First-principles data

r2SCAN predicts that K2NaSbS2Se2 (Fmm2) (remark: doubtful: the cell and its end members may not have kept one structure) has an energy of mixing from Na3SbS2Se2 and K3SbS2Se2 in the Fmm2 structure of -2.909 meV/atom.